Nb3Cr8Al [P3m1] | DFT-r2SCAN | nearest-neighbour Cr–Cr distance 2.37 Å | minimum niobium–chromium bond distance d_min 2.79 Å | minimum chromium–aluminum bond distance d_min 2.83 Å
CsCu3Zn2V2O10Cl [C2] | r²SCAN+U | minimum vanadium–oxygen bond distance d_min 1.67 Å | minimum copper–oxygen bond distance d_min 1.86 Å | minimum zinc–oxygen bond distance d_min 1.93 Å | minimum copper–chlorine bond distance d_min 2.73 Å | minimum cesium–oxygen bond distance d_min 3.60 Å
Bi2InO6 [P321] | DFT-r2SCAN | minimum bismuth–oxygen bond distance d_min 2.10 Å | minimum indium–oxygen bond distance d_min 2.15 Å
Eu2Pt3Sn5 [Cmc21] | DFT-r2SCAN | minimum platinum–tin bond distance d_min 2.66 Å | minimum europium–platinum bond distance d_min 2.96 Å | minimum europium–tin bond distance d_min 3.20 Å
La8CuMn7O24 [P4/mmm] | r²SCAN+U | minimum manganese–oxygen bond distance d_min 1.88 Å | minimum copper–oxygen bond distance d_min 1.97 Å | minimum lanthanum–oxygen bond distance d_min 2.72 Å
LiCu2BP2O8(OH)2 [P212121] | DFT-r2SCAN | minimum hydrogen–oxygen bond distance d_min 0.98 Å | minimum boron–oxygen bond distance d_min 1.46 Å | minimum phosphorus–oxygen bond distance d_min 1.53 Å | minimum copper–oxygen bond distance d_min 1.91 Å | minimum lithium–oxygen bond distance d_min 1.91 Å
Y2InO4Br [Cmcm] | DFT-r2SCAN | minimum indium–oxygen bond distance d_min 2.04 Å | minimum yttrium–oxygen bond distance d_min 2.23 Å | minimum yttrium–bromine bond distance d_min 3.09 Å
La2Pd4Zn3Ga [P-4m2] | DFT-r2SCAN | minimum palladium–zinc bond distance d_min 2.51 Å | minimum palladium–gallium bond distance d_min 2.55 Å | minimum lanthanum–zinc bond distance d_min 3.30 Å
C10H15N5O6PbS2 [P-1] | r²SCAN+rVV10 | minimum oxygen–hydrogen bond distance d_min 0.98 Å | minimum nitrogen–hydrogen bond distance d_min 1.01 Å | minimum carbon–hydrogen bond distance d_min 1.08 Å | minimum carbon–oxygen bond distance d_min 1.24 Å | minimum carbon–nitrogen bond distance d_min 1.32 Å | nearest-neighbour C–C distance 1.36 Å
Sr2Pt4SnAs3 [P-4m2] | DFT-r2SCAN | minimum platinum–arsenic bond distance d_min 2.48 Å | minimum platinum–tin bond distance d_min 2.65 Å | minimum strontium–platinum bond distance d_min 3.34 Å
Sr2YAlCr2O7 [Ima2] | r²SCAN+U | minimum aluminum–oxygen bond distance d_min 1.75 Å | minimum chromium–oxygen bond distance d_min 1.97 Å | minimum yttrium–oxygen bond distance d_min 2.30 Å | minimum strontium–oxygen bond distance d_min 2.44 Å
Ni5Cu6 [C2/m] | DFT-r2SCAN | nearest-neighbour Ni–Ni distance 2.43 Å | minimum nickel–copper bond distance d_min 2.46 Å | nearest-neighbour Cu–Cu distance 2.48 Å
Na3AgPu2S6 [C2/m] | DFT-r2SCAN | minimum plutonium–sulfur bond distance d_min 2.69 Å | minimum sodium–sulfur bond distance d_min 2.81 Å | minimum silver–sulfur bond distance d_min 2.84 Å
Fr2NaDyBr6 [Fm-3m] | r²SCAN+rVV10 | minimum dysprosium–bromine bond distance d_min 2.77 Å | minimum sodium–bromine bond distance d_min 2.86 Å | minimum francium–bromine bond distance d_min 3.98 Å
NpGa4 [Imma] | DFT-r2SCAN | nearest-neighbour Ga–Ga distance 2.60 Å | minimum neptunium–gallium bond distance d_min 3.03 Å
Gd(SeO4)F [Pnma] | DFT-r2SCAN | minimum selenium–oxygen bond distance d_min 1.62 Å | minimum gadolinium–fluorine bond distance d_min 2.23 Å
CsCr3S3 [P63/m] | DFT-r2SCAN | minimum chromium–sulfur bond distance d_min 2.40 Å | minimum cesium–sulfur bond distance d_min 3.63 Å
NaCa2PuO6 [P21/c] | r²SCAN+U | minimum plutonium–oxygen bond distance d_min 1.98 Å | minimum sodium–oxygen bond distance d_min 2.27 Å | minimum calcium–oxygen bond distance d_min 2.33 Å
V3W [Immm] | DFT-r2SCAN | minimum vanadium–tungsten bond distance d_min 2.60 Å | nearest-neighbour V–V distance 2.63 Å
SrMg2Zn9 [R-3m] | DFT-r2SCAN | nearest-neighbour Zn–Zn distance 2.56 Å | minimum magnesium–zinc bond distance d_min 3.02 Å | minimum strontium–zinc bond distance d_min 3.06 Å
Ba2Sr3Au4 [P21/c] | DFT-r2SCAN | nearest-neighbour Au–Au distance 2.97 Å | minimum strontium–gold bond distance d_min 3.20 Å | minimum barium–gold bond distance d_min 3.43 Å
BaSnBi2 [Cmcm] | r²SCAN+rVV10 | nearest-neighbour Bi–Bi distance 3.18 Å | minimum tin–bismuth bond distance d_min 3.27 Å | minimum barium–tin bond distance d_min 3.53 Å
Zn3Mn6O16 [P21] | r²SCAN+U | minimum manganese–oxygen bond distance d_min 1.74 Å | minimum zinc–oxygen bond distance d_min 1.91 Å
CaPd4In2Al [R-3m] | DFT-r2SCAN | minimum palladium–aluminum bond distance d_min 2.45 Å | minimum palladium–indium bond distance d_min 2.68 Å | minimum calcium–palladium bond distance d_min 3.06 Å
Zr5CuZn4 [P4/mmm] | DFT-r2SCAN | minimum zirconium–copper bond distance d_min 2.84 Å | minimum zirconium–zinc bond distance d_min 2.87 Å
RbCoRhSe3 [P21/m] | DFT-r2SCAN | minimum cobalt–selenium bond distance d_min 2.36 Å | minimum rhodium–selenium bond distance d_min 2.47 Å | minimum rubidium–selenium bond distance d_min 3.43 Å
C17H11Cl3N2O3 [P-1] | r²SCAN+rVV10 | minimum hydrogen–oxygen bond distance d_min 1.00 Å | minimum carbon–hydrogen bond distance d_min 1.08 Å | minimum carbon–oxygen bond distance d_min 1.22 Å | minimum carbon–nitrogen bond distance d_min 1.30 Å | nearest-neighbour C–C distance 1.38 Å | minimum carbon–chlorine bond distance d_min 1.77 Å
BaRuRhP2 [I-4m2] | DFT-r2SCAN | minimum rhodium–phosphorus bond distance d_min 2.33 Å | minimum ruthenium–phosphorus bond distance d_min 2.33 Å | minimum barium–phosphorus bond distance d_min 3.42 Å
In2Al [C2/c] | DFT-r2SCAN | nearest-neighbour Al–Al distance 2.78 Å | minimum indium–aluminum bond distance d_min 3.02 Å
C5H2Br2S3 [P21/c] | r²SCAN+rVV10 | minimum carbon–hydrogen bond distance d_min 1.09 Å | nearest-neighbour C–C distance 1.36 Å | minimum carbon–sulfur bond distance d_min 1.73 Å | minimum carbon–bromine bond distance d_min 1.86 Å
Ca2Pd3Ag [P63/mmc] | DFT-r2SCAN | nearest-neighbour Pd–Pd distance 2.71 Å | minimum palladium–silver bond distance d_min 2.74 Å | minimum calcium–palladium bond distance d_min 3.20 Å
Hg2WO4 [C2/c] | DFT-r2SCAN | minimum tungsten–oxygen bond distance d_min 1.76 Å | minimum mercury–oxygen bond distance d_min 2.18 Å